Computed values

* W2B [I4/mcm]: PBE density of states within about 0.4 eV of the Fermi level 0.541 states/eV per atom
* cubic Fe14CoPd [Pm-3m, no. 221]: PBE density of states within about 0.4 eV of the Fermi level 0.796 states/eV per atom, spin polarisation near the Fermi level -12.82 %, largest spin moment on one atom 2.592 μB, energy of mixing from Fe7Co and Fe7Pd in the Im-3m structure -7.234 meV/atom
* HfZr2N3 [Cm], neutral N vacancy (site 1 of 6), 36-atom cell: PBEsol density of states within about 0.4 eV of the Fermi level 0.284 states/eV per atom
* trigonal Ge4SiC [P3m1, no. 156]: r2SCAN+rVV10 density of states within about 0.4 eV of the Fermi level 0.095 states/eV per atom
* Si2CGe [P3m1], Ga substituting for Si (next to 1 Ge and 3 Si), 5.56% Ga: PBE density of states within about 0.4 eV of the Fermi level 0.155 states/eV per atom
* Cd4Se3Te [P4/mmm]: PBEsol (remark: doubtful: the average over energy may be far from the value at the Fermi level itself, and can even change the other way) density of states within about 0.4 eV of the Fermi level 0.326 states/eV per atom
* rhombohedral V3Sb2 [R-3m, no. 166]: LDA density of states within about 0.4 eV of the Fermi level 0.778 states/eV per atom
* Sn2GeSi [Pmm2], As substituting for Sn (next to 2 Ge and 2 Sn), under +0.5% of biaxial strain in the (001) plane ({001} on the underlying tetragonal axes), 6.25% As: optB88-vdW (remark: doubtful) density of states within about 0.4 eV of the Fermi level 0.158 states/eV per atom
* cubic FePtNi6 [Fm-3m, no. 225]: r2SCAN density of states within about 0.4 eV of the Fermi level 0.811 states/eV per atom, spin polarisation near the Fermi level -61.94 %, largest spin moment on one atom 3.252 μB
* cubic BaReO3 [Pm-3m, no. 221], Bi atom occupying a Re lattice site, 25% Bi-doped: r2SCAN (remark: doubtful) density of states within about 0.4 eV of the Fermi level 0.460 states/eV per atom
* trigonal Zr2VN3 [P-3m1, no. 164], Ti atom occupying a Zr lattice site (site 1 of 2), 25% Ti-doped: r2SCAN density of states within about 0.4 eV of the Fermi level 0.523 states/eV per atom, spin polarisation near the Fermi level 37.21 %, net spin moment of the cell 2.848 μB, largest spin moment on one atom 1.493 μB
* 2H-tantalum(IV) sulfide [P63/mmc, no. 194], Cl atom occupying a S lattice site, 2.78% Cl-doped: PBE+D3(BJ) density of states within about 0.4 eV of the Fermi level 0.577 states/eV per atom
* monoclinic RuNiSi4 [C2/m, no. 12]: LDA density of states within about 0.4 eV of the Fermi level 0.277 states/eV per atom
* Ni8SnGeSi6 [Amm2]: PBEsol density of states within about 0.4 eV of the Fermi level 0.313 states/eV per atom, energy of mixing from Ni4GeSi3 and Ni4SnSi3 in the Pmm2 structure 4.222 meV/atom
* rhombohedral Li2RhPtGa4 [R-3m, no. 166], +2% in-plane biaxial strain, (0001)-oriented (pseudocubic {111}): r2SCAN density of states within about 0.4 eV of the Fermi level 0.318 states/eV per atom
* TiN (titanium mononitride), Se atom occupying a N lattice site, on 1 of 16 sublattice sites: LDA density of states within about 0.4 eV of the Fermi level 0.414 states/eV per atom
* YPtGa3 [I-4m2], neutral Pt vacancy, 25-atom cell: PBEsol density of states within about 0.4 eV of the Fermi level 0.399 states/eV per atom
* monoclinic Ni2Pt6GeSi3 [Pm, no. 6]: LDA density of states within about 0.4 eV of the Fermi level 0.299 states/eV per atom
* orthorhombic MoSeTe [Pmn21, no. 31]: PBE+D3(BJ) density of states within about 0.4 eV of the Fermi level 0.346 states/eV per atom
* NiSb2 [Pnnm], neutral Ni vacancy, 24-atom cell: SCAN density of states within about 0.4 eV of the Fermi level 0.439 states/eV per atom
* tetragonal SiC (carborundum) [I4/mmm, no. 139], neutral Si vacancy defect, biaxially strained by +2% in the (001) plane, cell of 32 atoms: vdW-DF-cx density of states within about 0.4 eV of the Fermi level 0.252 states/eV per atom
* Li2IrGa [F-43m], Zn substituting for Ga, 1 in 8: LDA density of states within about 0.4 eV of the Fermi level 0.282 states/eV per atom
* B1 tantalum monocarbide, neutral Ta vacancy defect, supercell size: 32 atoms: PW91 density of states within about 0.4 eV of the Fermi level 0.319 states/eV per atom
* tetragonal Fe (elemental iron) [I4/mmm, no. 139], Co substitutional, on 1 of 32 sublattice sites: PBE density of states within about 0.4 eV of the Fermi level 1.284 states/eV per atom, spin polarisation near the Fermi level 2.19 %, net spin moment of the cell 1.545 μB, largest spin moment on one atom 1.760 μB
* nickeline (nickel monoarsenide) [P63/mmc, no. 194], neutral As vacancy defect, supercell size: 32 atoms: PBE density of states within about 0.4 eV of the Fermi level 0.611 states/eV per atom
* trigonal Hf2ZrTa3N6 [P3m1, no. 156]: r2SCAN density of states within about 0.4 eV of the Fermi level 0.286 states/eV per atom
* B2 TiRu [Pm-3m], neutral N interstitial, 32-atom cell: PBE density of states within about 0.4 eV of the Fermi level 0.336 states/eV per atom
* hexagonal TaTi2C2Si [P-6m2, no. 187], W atom occupying a Ti lattice site (6-fold site), 25% W-doped: r2SCAN density of states within about 0.4 eV of the Fermi level 0.377 states/eV per atom
* cubic YAuCu4 [F-43m, no. 216], Hf atom occupying an Y lattice site, on 1 of 4 sublattice sites: PBE density of states within about 0.4 eV of the Fermi level 0.469 states/eV per atom
* cubic Ag3Pd [Pm-3m, no. 221]: PBE density of states within about 0.4 eV of the Fermi level 0.263 states/eV per atom
* HfSeTe, isolated sheet: PBE density of states within about 0.4 eV of the Fermi level 0.199 states/eV per atom
* trigonal HfTe2 (hafnium(IV) telluride) [P-3m1, no. 164], neutral Te vacancy defect, supercell size: 27 atoms: LDA density of states within about 0.4 eV of the Fermi level 0.371 states/eV per atom